an O vacancy in amorphous In-Ga-Zn oxide (In:Ga:Zn = 1:4:1), 174-atom sample no. 8
functional: HSE06 (relaxed in HSE06) + transition-state theory with r2SCAN prefactors
remark: a learned potential made the glass; not checked against measurements
log10(D [cm²/s]) (q = +2, T = 100 °C): -18.5
log10(D [cm²/s]) (q = +2, T = 200 °C): -14.8
log10(D [cm²/s]) (q = +2, T = 300 °C): -12.4
log10(D [cm²/s]) (q = +2, T = 400 °C): -10.7

hydrogen interstitial (H_i) in amorphous In-Zn oxide with In:Zn = 1:2, sample average
functional: r2SCAN + transition-state theory
remark: a learned potential made the glass; the activation energy is too high, to judge by measurements
log10(D [cm²/s]) (q = +1, T = 100 °C): -17.8
log10(D [cm²/s]) (q = +1, T = 200 °C): -14.3
log10(D [cm²/s]) (q = +1, T = 300 °C): -11.9
log10(D [cm²/s]) (q = +1, T = 400 °C): -10.3

hydrogen interstitial (H_i) in amorphous In-Zn oxide with In:Zn = 1:5, sample average
functional: HSE06 (relaxed in HSE06) + transition-state theory with r2SCAN prefactors
remark: a learned potential made the glass; the activation energy is too high, to judge by measurements
log10 of the defect diffusion coefficient in cm²/s at 100 °C, with the Fermi level at the CBM and trapping at charge -1: -16.7
log10 of the defect diffusion coefficient in cm²/s at 200 °C, with the Fermi level at the CBM and trapping at charge -1: -13.5
log10 of the defect diffusion coefficient in cm²/s at 300 °C, with the Fermi level at the CBM and trapping at charge -1: -11.4
log10 of the defect diffusion coefficient in cm²/s at 400 °C, with the Fermi level at the CBM and trapping at charge -1: -9.9

hydrogen interstitial (H_i) in amorphous In-Ga oxide with In:Ga = 3:1, number of atoms: 180, sample index: 2
functional: DD-PBE0 + transition-state theory with r2SCAN prefactors
remark: a learned potential made the glass; the activation energy is too high, to judge by measurements
log10(D [cm²/s]) (q = +1, T = 100 °C): -18.1
log10(D [cm²/s]) (q = +1, T = 200 °C): -14.6
log10(D [cm²/s]) (q = +1, T = 300 °C): -12.4
log10(D [cm²/s]) (q = +1, T = 400 °C): -10.9

hydrogen interstitial (H_i) in amorphous In-Zn oxide with In:Zn = 2:1, sample average
functional: HSE06 + transition-state theory with r2SCAN prefactors
remark: a learned potential made the glass; the activation energy is too high, to judge by measurements
log10(D [cm²/s]) (q = +1, T = 100 °C): -18.8
log10(D [cm²/s]) (q = +1, T = 200 °C): -15.1
log10(D [cm²/s]) (q = +1, T = 300 °C): -12.7
log10(D [cm²/s]) (q = +1, T = 400 °C): -11.0

oxygen vacancy in amorphous In–Ga–Zn–O (In:Ga:Zn = 1:3:6), number of atoms: 154, sample index: 6
functional: DD-PBE0 + transition-state theory with r2SCAN prefactors
remark: a learned potential made the glass; not checked against measurements; corrected for the glass's own relaxation
log10 of the defect diffusion coefficient in cm²/s at 100 °C, with the Fermi level at the CBM and trapping at charge 0: -33.9
log10 of the defect diffusion coefficient in cm²/s at 200 °C, with the Fermi level at the CBM and trapping at charge 0: -27.3
log10 of the defect diffusion coefficient in cm²/s at 300 °C, with the Fermi level at the CBM and trapping at charge 0: -23.0
log10 of the defect diffusion coefficient in cm²/s at 400 °C, with the Fermi level at the CBM and trapping at charge 0: -20.0

oxygen vacancy in amorphous In–Ga–Zn–O (In:Ga:Zn = 2:1:1), number of atoms: 171, sample index: 7
functional: HSE06 (relaxed in HSE06) + transition-state theory with r2SCAN prefactors
remark: a learned potential made the glass; not checked against measurements; corrected for the glass's own relaxation
log10 of the defect diffusion coefficient in cm²/s at 100 °C, with the Fermi level at the CBM and trapping at charge 0: -18.1
log10 of the defect diffusion coefficient in cm²/s at 200 °C, with the Fermi level at the CBM and trapping at charge 0: -14.6
log10 of the defect diffusion coefficient in cm²/s at 300 °C, with the Fermi level at the CBM and trapping at charge 0: -12.4
log10 of the defect diffusion coefficient in cm²/s at 400 °C, with the Fermi level at the CBM and trapping at charge 0: -10.9

amorphous indium gallium zinc oxide (In:Ga:Zn = 1:3:2 in atomic ratio) with interstitial hydrogen, sample average
functional: HSE06 + transition-state theory with r2SCAN prefactors
remark: a learned potential made the glass; the activation energy is too high, to judge by measurements
log10 of the defect diffusion coefficient in cm²/s at 100 °C, with the Fermi level at the CBM and trapping at charge -1: -19.0
log10 of the defect diffusion coefficient in cm²/s at 200 °C, with the Fermi level at the CBM and trapping at charge -1: -15.2
log10 of the defect diffusion coefficient in cm²/s at 300 °C, with the Fermi level at the CBM and trapping at charge -1: -12.8
log10 of the defect diffusion coefficient in cm²/s at 400 °C, with the Fermi level at the CBM and trapping at charge -1: -11.1

an O vacancy in amorphous InGaZnO4 of low density (5.24 g/cm³), mean over samples
functional: HISS + transition-state theory with r2SCAN prefactors
remark: a learned potential made the glass; not checked against measurements
log10 of the defect diffusion coefficient in cm²/s at 100 °C, with the Fermi level at the CBM and trapping at charge 0: -32.7
log10 of the defect diffusion coefficient in cm²/s at 200 °C, with the Fermi level at the CBM and trapping at charge 0: -25.8
log10 of the defect diffusion coefficient in cm²/s at 300 °C, with the Fermi level at the CBM and trapping at charge 0: -21.4
log10 of the defect diffusion coefficient in cm²/s at 400 °C, with the Fermi level at the CBM and trapping at charge 0: -18.3

an O vacancy in amorphous In-Ga-Zn oxide (In:Ga:Zn = 1:1:2), 162-atom sample no. 6
functional: HSE06 (relaxed in HSE06) + transition-state theory with r2SCAN prefactors
remark: a learned potential made the glass; not checked against measurements
log10(D [cm²/s]) (q = +2, T = 100 °C): -16.0
log10(D [cm²/s]) (q = +2, T = 200 °C): -13.0
log10(D [cm²/s]) (q = +2, T = 300 °C): -11.0
log10(D [cm²/s]) (q = +2, T = 400 °C): -9.6

oxygen vacancy in amorphous In–Ga–Zn–O (In:Ga:Zn = 5:1:3), number of atoms: 168, sample index: 2
functional: HSE06 + transition-state theory with r2SCAN prefactors
remark: a learned potential made the glass; not checked against measurements; the highest saddle's energy is only estimated; corrected for the glass's own relaxation
log10(D [cm²/s]) (q = +2, T = 100 °C): -18.0
log10(D [cm²/s]) (q = +2, T = 200 °C): -14.7
log10(D [cm²/s]) (q = +2, T = 300 °C): -12.6
log10(D [cm²/s]) (q = +2, T = 400 °C): -11.1

interstitial H in amorphous In-Ga-Zn oxide (In:Ga:Zn = 2:1:3), 162-atom sample no. 2
functional: HSE06 + transition-state theory with r2SCAN prefactors
remark: a learned potential made the glass; the activation energy is too high, to judge by measurements
log10(D [cm²/s]) (q = +1, T = 100 °C): -16.5
log10(D [cm²/s]) (q = +1, T = 200 °C): -13.2
log10(D [cm²/s]) (q = +1, T = 300 °C): -11.1
log10(D [cm²/s]) (q = +1, T = 400 °C): -9.7

oxygen vacancy in amorphous In–Ga–Zn–O (In:Ga:Zn = 1:1:4), number of atoms: 156, sample index: 4
functional: r2SCAN + transition-state theory
remark: a learned potential made the glass; not checked against measurements
log10(D [cm²/s]) (q = +2, T = 100 °C): -20.3
log10(D [cm²/s]) (q = +2, T = 200 °C): -16.2
log10(D [cm²/s]) (q = +2, T = 300 °C): -13.4
log10(D [cm²/s]) (q = +2, T = 400 °C): -11.4

oxygen vacancy in amorphous mixed Ga–Zn oxide, metal ratio Ga:Zn = 1:2, number of atoms: 156, sample index: 1
functional: DD-PBE0 + transition-state theory with r2SCAN prefactors
remark: a learned potential made the glass; not checked against measurements
log10(D [cm²/s]) (q = +2, T = 100 °C): -21.6
log10(D [cm²/s]) (q = +2, T = 200 °C): -17.3
log10(D [cm²/s]) (q = +2, T = 300 °C): -14.4
log10(D [cm²/s]) (q = +2, T = 400 °C): -12.5

amorphous indium gallium zinc oxide (In:Ga:Zn = 5:1:6 in atomic ratio) with interstitial hydrogen, number of atoms: 162, sample index: 5
functional: HSE06 + transition-state theory with r2SCAN prefactors
remark: a learned potential made the glass; the activation energy is too high, to judge by measurements
log10(D [cm²/s]) (q = +1, T = 100 °C): -15.7
log10(D [cm²/s]) (q = +1, T = 200 °C): -12.7
log10(D [cm²/s]) (q = +1, T = 300 °C): -10.7
log10(D [cm²/s]) (q = +1, T = 400 °C): -9.4

interstitial H in amorphous Ga-Zn oxide (Ga:Zn = 1:1), mean over samples
functional: DD-PBE0 + transition-state theory with r2SCAN prefactors
remark: a learned potential made the glass; the activation energy is too high, to judge by measurements
log10 of the defect diffusion coefficient in cm²/s at 100 °C, with the Fermi level at the CBM and trapping at charge -1: -27.6
log10 of the defect diffusion coefficient in cm²/s at 200 °C, with the Fermi level at the CBM and trapping at charge -1: -22.0
log10 of the defect diffusion coefficient in cm²/s at 300 °C, with the Fermi level at the CBM and trapping at charge -1: -18.3
log10 of the defect diffusion coefficient in cm²/s at 400 °C, with the Fermi level at the CBM and trapping at charge -1: -15.7

an O vacancy in amorphous In-Ga-Zn oxide (In:Ga:Zn = 4:2:3), mean over samples
functional: HISS + transition-state theory with r2SCAN prefactors
remark: a learned potential made the glass; not checked against measurements
log10 of the defect diffusion coefficient in cm²/s at 100 °C, with the Fermi level at the CBM and trapping at charge 0: -23.2
log10 of the defect diffusion coefficient in cm²/s at 200 °C, with the Fermi level at the CBM and trapping at charge 0: -18.4
log10 of the defect diffusion coefficient in cm²/s at 300 °C, with the Fermi level at the CBM and trapping at charge 0: -15.3
log10 of the defect diffusion coefficient in cm²/s at 400 °C, with the Fermi level at the CBM and trapping at charge 0: -13.2

oxygen vacancy in amorphous mixed In–Ga oxide, metal ratio In:Ga = 1:1, number of atoms: 180, sample index: 3
functional: HSE06 + transition-state theory with r2SCAN prefactors
remark: a learned potential made the glass; not checked against measurements; the highest saddle's energy is only estimated; corrected for the glass's own relaxation
log10 of the defect diffusion coefficient in cm²/s at 100 °C, with the Fermi level at the CBM and trapping at charge 0: -24.5
log10 of the defect diffusion coefficient in cm²/s at 200 °C, with the Fermi level at the CBM and trapping at charge 0: -19.7
log10 of the defect diffusion coefficient in cm²/s at 300 °C, with the Fermi level at the CBM and trapping at charge 0: -16.6

hydrogen interstitial (H_i) in amorphous Ga-Zn oxide with Ga:Zn = 2:1, number of atoms: 168, sample index: 5
functional: HSE06 (relaxed in HSE06) + transition-state theory with r2SCAN prefactors
remark: a learned potential made the glass; the activation energy is too high, to judge by measurements
log10(D [cm²/s]) (q = +1, T = 100 °C): -17.2
log10(D [cm²/s]) (q = +1, T = 200 °C): -14.0
log10(D [cm²/s]) (q = +1, T = 300 °C): -12.0
log10(D [cm²/s]) (q = +1, T = 400 °C): -10.5

hydrogen interstitial (H_i) in amorphous In-Ga oxide with In:Ga = 1:5, number of atoms: 180, sample index: 7
functional: DD-PBE0 + transition-state theory with r2SCAN prefactors
remark: a learned potential made the glass; the activation energy is too high, to judge by measurements
log10 of the defect diffusion coefficient in cm²/s at 100 °C, with the Fermi level at the CBM and trapping at charge -1: -21.5
log10 of the defect diffusion coefficient in cm²/s at 200 °C, with the Fermi level at the CBM and trapping at charge -1: -17.2
log10 of the defect diffusion coefficient in cm²/s at 300 °C, with the Fermi level at the CBM and trapping at charge -1: -14.3
log10 of the defect diffusion coefficient in cm²/s at 400 °C, with the Fermi level at the CBM and trapping at charge -1: -12.3

an O vacancy in amorphous In-Ga-Zn oxide (In:Ga:Zn = 4:1:1), 174-atom sample no. 2
functional: HISS + transition-state theory with r2SCAN prefactors
remark: a learned potential made the glass; not checked against measurements; corrected for the glass's own relaxation
log10(D [cm²/s]) (q = +2, T = 100 °C): -22.8
log10(D [cm²/s]) (q = +2, T = 200 °C): -18.2
log10(D [cm²/s]) (q = +2, T = 300 °C): -15.2
log10(D [cm²/s]) (q = +2, T = 400 °C): -13.2

an O vacancy in amorphous In-Ga-Zn oxide (In:Ga:Zn = 3:2:1), 174-atom sample no. 2
functional: r2SCAN + transition-state theory
remark: a learned potential made the glass; not checked against measurements; corrected for the glass's own relaxation
log10 of the defect diffusion coefficient in cm²/s at 100 °C, with the Fermi level at the CBM and trapping at charge 0: -19.4
log10 of the defect diffusion coefficient in cm²/s at 200 °C, with the Fermi level at the CBM and trapping at charge 0: -15.7
log10 of the defect diffusion coefficient in cm²/s at 300 °C, with the Fermi level at the CBM and trapping at charge 0: -13.2
log10 of the defect diffusion coefficient in cm²/s at 400 °C, with the Fermi level at the CBM and trapping at charge 0: -11.5

oxygen vacancy in amorphous mixed In–Ga oxide, metal ratio In:Ga = 2:1, number of atoms: 180, sample index: 1
functional: r2SCAN + transition-state theory
remark: a learned potential made the glass; not checked against measurements
log10(D [cm²/s]) (q = +2, T = 100 °C): -16.6
log10(D [cm²/s]) (q = +2, T = 200 °C): -13.1
log10(D [cm²/s]) (q = +2, T = 300 °C): -11.0
log10(D [cm²/s]) (q = +2, T = 400 °C): -9.5

oxygen vacancy in amorphous mixed In–Ga oxide, metal ratio In:Ga = 1:2, number of atoms: 180, sample index: 5
functional: r2SCAN + transition-state theory
remark: a learned potential made the glass; not checked against measurements
log10(D [cm²/s]) (q = +2, T = 100 °C): -14.3
log10(D [cm²/s]) (q = +2, T = 200 °C): -11.9
log10(D [cm²/s]) (q = +2, T = 300 °C): -10.3
log10(D [cm²/s]) (q = +2, T = 400 °C): -9.2

hydrogen interstitial (H_i) in amorphous Ga-Zn oxide with Ga:Zn = 5:1, number of atoms: 174, sample index: 3
functional: r2SCAN + transition-state theory
remark: a learned potential made the glass; the activation energy is too high, to judge by measurements
log10(D [cm²/s]) (q = +1, T = 100 °C): -18.7
log10(D [cm²/s]) (q = +1, T = 200 °C): -15.0
log10(D [cm²/s]) (q = +1, T = 300 °C): -12.6
log10(D [cm²/s]) (q = +1, T = 400 °C): -10.9

amorphous indium gallium zinc oxide (In:Ga:Zn = 2:3:1 in atomic ratio) with interstitial hydrogen, number of atoms: 174, sample index: 4
functional: HSE06 (relaxed in HSE06) + transition-state theory with r2SCAN prefactors
remark: a learned potential made the glass; the activation energy is too high, to judge by measurements
log10(D [cm²/s]) (q = +1, T = 100 °C): -18.9
log10(D [cm²/s]) (q = +1, T = 200 °C): -15.4
log10(D [cm²/s]) (q = +1, T = 300 °C): -13.1
log10(D [cm²/s]) (q = +1, T = 400 °C): -11.5

amorphous indium gallium zinc oxide (In:Ga:Zn = 2:1:2 in atomic ratio) with interstitial hydrogen, number of atoms: 161, sample index: 6
functional: r2SCAN + transition-state theory
remark: a learned potential made the glass; the activation energy is too high, to judge by measurements
log10(D [cm²/s]) (q = +1, T = 100 °C): -19.1
log10(D [cm²/s]) (q = +1, T = 200 °C): -15.4
log10(D [cm²/s]) (q = +1, T = 300 °C): -12.9
log10(D [cm²/s]) (q = +1, T = 400 °C): -11.2

oxygen vacancy in amorphous In–Ga–Zn–O (In:Ga:Zn = 3:1:2), sample average
functional: HISS + transition-state theory with r2SCAN prefactors
remark: a learned potential made the glass; not checked against measurements
log10(D [cm²/s]) (q = +2, T = 100 °C): -22.4
log10(D [cm²/s]) (q = +2, T = 200 °C): -17.8
log10(D [cm²/s]) (q = +2, T = 300 °C): -14.8
log10(D [cm²/s]) (q = +2, T = 400 °C): -12.8

oxygen vacancy in amorphous Ga2O3, number of atoms: 180, sample index: 2
functional: HSE06 (relaxed in HSE06) + transition-state theory with r2SCAN prefactors
remark: a learned potential made the glass; not checked against measurements
log10(D [cm²/s]) (q = +2, T = 100 °C): -26.0
log10(D [cm²/s]) (q = +2, T = 200 °C): -20.8
log10(D [cm²/s]) (q = +2, T = 300 °C): -17.5
log10(D [cm²/s]) (q = +2, T = 400 °C): -15.2

an O vacancy in amorphous In-Ga-Zn oxide (In:Ga:Zn = 3:1:1), 168-atom sample no. 1
functional: r2SCAN + transition-state theory
remark: a learned potential made the glass; not checked against measurements
log10(D [cm²/s]) (q = +2, T = 100 °C): -17.7
log10(D [cm²/s]) (q = +2, T = 200 °C): -14.1
log10(D [cm²/s]) (q = +2, T = 300 °C): -11.8
log10(D [cm²/s]) (q = +2, T = 400 °C): -10.1